First-principles data

We ran DFT-PBEsol on wz-AlN:Mg,Ge with 16.7% Mg and 16.7% Ge as percentages of all cation sites (zero stress, single Al₃₂Mg₈Ge₈N₄₈ SQS, monodomain state) (remark: not checked against measurements) and found that its C11 is 333 GPa, its C12 is 124 GPa, its C13 is 98 GPa, its C33 is 318 GPa and its C44 is 97 GPa.
When wz-Al₀.₇₅Sc₀.₂₅N:Ca,Hf with 2.08% Ca and 2.08% Hf as percentages of all cation sites (zero stress, single Al₃₄Sc₁₂HfCaN₄₈ SQS, monodomain state) is calculated with hybrid DFT (HSE06) (remark: not checked against measurements), the C11 is 319 GPa, the C12 is 145 GPa, the C13 is 129 GPa, the C33 is 240 GPa and the C44 is 102 GPa.
We ran r2SCAN+rVV10 on polar orthorhombic Hf₀.₅Zr₀.₅O₂ (space group Pca2_1) with 3.12% of the cations replaced by Y and 3.12% by Ta (at zero stress, single quasirandom Hf₁₅Zr₁₅YTaO₆₄ supercell without domain walls, tensor axes: 1 long axis, 3 along P (P = 0 in fluorite)) (remark: not checked against measurements) and found that its C11 is 384 GPa, its C22 is 400 GPa, its C33 is 384 GPa, its C23 is 129 GPa, its C13 is 113 GPa and its C12 is 150 GPa.
We ran DFT (r2SCAN) on polar orthorhombic (space group No. 29) Hf₀.₅Zr₀.₅O₂ with Si on 3.12% of cation sites and uncompensated V_O on 1.56% of the O sublattice (at zero stress, single quasirandom Zr₁₆Hf₁₅SiO₆₃ supercell without domain walls, tensor axes: 1 long axis, 3 along P (P = 0 in fluorite)) (remark: not checked against measurements) and found that its C11 is 338 GPa, its C22 is 371 GPa, its C33 is 374 GPa, its C23 is 121 GPa, its C13 is 97 GPa and its C12 is 123 GPa.
We ran r2SCAN+rVV10 on wz-AlN:Ca,Sn with 4.17% Ca and 4.17% Sn as percentages of all cation sites (zero stress, single Al₄₄Ca₂Sn₂N₄₈ SQS, monodomain state) (remark: not checked against measurements) and found that its C11 is 372 GPa, its C12 is 136 GPa, its C13 is 110 GPa, its C33 is 347 GPa and its C44 is 110 GPa.
We ran DFT (LDA) on wurtzite-structure Al₀.₇₅Sc₀.₂₅N with 6.25% cation-site occupancy by silicon and 2.08% charge-compensating metal-site vacancies ((0001) film, equibiaxial strain 0%, one SQS realization (Al₃₂Sc₁₂Si₃N₄₈), single polarization domain) (remark: not checked against measurements) and found that its C11 is 318 GPa, its C12 is 150 GPa, its C13 is 124 GPa, its C33 is 222 GPa and its C44 is 97 GPa.
We ran hybrid DFT (HSE06) on wz-GaN:Be,Ti with 4.17% Be and 4.17% Ti as percentages of all cation sites (zero stress, single Ga₄₄Be₂Ti₂N₄₈ SQS, monodomain state) (remark: not checked against measurements) and found that its C11 is 359 GPa, its C12 is 133 GPa, its C13 is 101 GPa, its C33 is 387 GPa and its C44 is 98 GPa.
When wurtzite AlN containing 8.33 at.% lutetium relative to total cations ((0001) film, equibiaxial strain +3%, one SQS realization (Al₄₄Lu₄N₄₈), single polarization domain) is calculated with r2SCAN+rVV10 (remark: not checked against measurements), the C11 is 322 GPa, the C12 is 106 GPa, the C13 is 111 GPa, the C33 is 254 GPa and the C44 is 125 GPa.
When wz-GaN:Be,Zr with 16.7% Be and 16.7% Zr as percentages of all cation sites (zero stress, single Ga₃₂Be₈Zr₈N₄₈ SQS, monodomain state) is calculated with DFT (LDA) (remark: not checked against measurements), the C11 is 304 GPa, the C12 is 141 GPa, the C13 is 126 GPa, the C33 is 283 GPa and the C44 is 84 GPa.
We ran DFT (r2SCAN) on polar orthorhombic (space group No. 29) ZrO₂ with Sn on 6.25% of cation sites and uncompensated V_O on 3.12% of the O sublattice (at zero stress, single quasirandom Zr₃₀Sn₂O₆₂ supercell without domain walls, tensor axes: 1 long axis, 3 along P (P = 0 in fluorite)) (remark: not checked against measurements) and found that its C11 is 313 GPa, its C22 is 341 GPa, its C33 is 346 GPa, its C23 is 115 GPa, its C13 is 88 GPa and its C12 is 110 GPa.
When wurtzite AlN with Sc on 16.7% of the cation sites ((0001) film at -2% biaxial strain, one quasi-random Al40Sc8N48 cell, single domain) is calculated with r2SCAN+rVV10 (remark: not checked against measurements), the C11 is 380 GPa, the C12 is 169 GPa, the C13 is 130 GPa, the C33 is 342 GPa and the C44 is 98 GPa.
When polar orthorhombic ZrO₂ (space group 29) with cation-site Ba at 3.12% and compensating O vacancies on 1.56% of the O sublattice (one Zr₃₁BaO₆₃ quasi-random supercell as a single-domain (001) film, equibiaxial strain of +2%, Voigt axes set with 1 on the long axis and 3 on the polarization vector counted from the fluorite structure) is calculated with DFT-PBEsol (remark: not checked against measurements), the C11 is 233 GPa, the C22 is 316 GPa, the C33 is 314 GPa, the C23 is 98 GPa, the C13 is 69 GPa and the C12 is 68 GPa.
When wurtzite AlN with Ca on 16.7% of the cation sites and Ta on 8.33% of the cation sites (stress-free, one quasi-random Al36Ca8Ta4N48 cell, single domain) is calculated with DFT-PBEsol (remark: not checked against measurements), the C11 is 272 GPa, the C12 is 123 GPa, the C13 is 111 GPa, the C33 is 229 GPa and the C44 is 77 GPa.
When wurtzite GaN containing 25 at.% scandium relative to total cations ((0001) film, equibiaxial strain +2%, one SQS realization (Ga₃₆Sc₁₂N₄₈), single polarization domain) is calculated with DFT (LDA) (remark: not checked against measurements), the C11 is 283 GPa, the C12 is 127 GPa, the C13 is 116 GPa, the C33 is 225 GPa and the C44 is 87 GPa.
When wz-AlN:Sr,Si with 8.33% Sr and 8.33% Si as percentages of all cation sites (zero stress, single Al₄₀Sr₄Si₄N₄₈ SQS, monodomain state) is calculated with DFT (LDA) (remark: not checked against measurements), the C11 is 328 GPa, the C12 is 130 GPa, the C13 is 113 GPa, the C33 is 329 GPa and the C44 is 94 GPa.
We ran DFT (LDA) on polar orthorhombic (space group No. 29) HfO₂ with Si on 6.25% of cation sites and uncompensated V_O on 3.12% of the O sublattice (at zero stress, single quasirandom Hf₃₀Si₂O₆₂ supercell without domain walls, tensor axes: 1 long axis, 3 along P (P = 0 in fluorite)) (remark: not checked against measurements) and found that its C11 is 391 GPa, its C22 is 405 GPa, its C33 is 374 GPa, its C23 is 147 GPa, its C13 is 131 GPa and its C12 is 169 GPa.